Computed values

| Formula | Symmetry | System | Method | Remark | Result |
|---|---|---|---|---|---|
| TaTiRu2 | P4/mmm | (110) surface, 8.7 Å film | DFT (PBE) | doubtful | electronic DOS in a window of about ±0.2 eV centered on the Fermi energy 0.714 states/eV per atom |
| B2 HfRu(110) surface | Pm-3m | 11.3 Å film | r2SCAN meta-GGA | - | electronic DOS in a window of about ±0.2 eV centered on the Fermi energy 0.543 states/eV per atom |
| TiSi | Cmmm | - | DFT (PBEsol) | - | electronic DOS in a window of about ±0.2 eV centered on the Fermi energy 0.573 states/eV per atom; average vF 4.647 10⁵ m/s |
| orthorhombic MgCuAl2 | Cmcm | - | BLYP | - | electronic DOS in a window of about ±0.2 eV centered on the Fermi energy 0.270 states/eV per atom |